Calculated properties

| Compound | Symmetry | Functional | Remark | Result |
|---|---|---|---|---|
| Y₂Co₂In | Immm | r2SCAN | - | mass density 6.628 g cm⁻³; mean NN distance 2.616 Å; lattice parameter a 4.268 Å; lattice parameter b 5.712 Å; c 8.437 Å; Co-site bond distance averaged over the first neighbor shell 2.200 Å |
| Mn₅Fe₂Pd₇ | P4/mmm | PET-OMat-S (machine-learned potential) | not the ground state | lowest ω_opt(Γ) (< 0 if imaginary) 44.66 cm⁻¹ |